{"formula": "Hf2CdC", "sg": "R3m", "xc": "r²SCAN", "ρ [g/cm³]": 11.36, "mean NN distance [Å]": 2.483, "unit-cell parameter a [Å]": 3.275, "c lattice constant [Å]": 22.72, "⟨d⟩ from the Cd site to its 13 NNs [Å]": 3.270}